Computed values

Formula  Symmetry  Functional  r2SCAN band gap with spin-orbit coupling [eV]
Al2(SeO3)3·6H2O  No. 190  r2SCAN+SOC  5.38
C9H14N4NiS4  No. 2  r2SCAN+SOC  2.07
C13H9NO2  No. 4  r2SCAN+SOC  2.49
C8H7KO2Se  No. 14  r2SCAN+SOC  3.02
Rb3Y3HfSe8  No. 166  r2SCAN+SOC  1.75
K3LaSb2O6  No. 164  r2SCAN+SOC  3.42
InSe3  No. 1  r2SCAN+SOC  0.45
Mg3IrH5  No. 5  r2SCAN+SOC  0.17
ScGaAl2S6  C2/c  r2SCAN+SOC  1.53
FrBiSe2  No. 166  r2SCAN+SOC  0.84
SrAgAs  No. 194  r2SCAN+SOC  0.06
Na2HfBr6  P-31m  r2SCAN+SOC  3.49